We ran optPBE-vdW on a (110)-oriented film of Cu₄RuY₅ (slab thickness of about 7 Å) and found that its mean density of states in a window of roughly ±0.2 eV centred on EF is 0.846 states/eV per atom.